First-principles data

We ran r²SCAN+SOC on the neutral point defect $\mathrm{Zn_{Hf}}$ in tetragonal ScHfZn$_2$ [P4/mmm] (32-site supercell, all Δμ = 0 relative to the elemental phases) (remark: doubtful: it includes the strain energy of another functional's geometry) and found that its formation enthalpy is 0.55 eV.
When orthorhombic chromium antimony trisulfide(0 0 1) surface [Pnma] (slab thickness = 18.8 Å) is calculated with r2SCAN meta-GGA, the magnetic moment per atom is 0.60 μB per atom.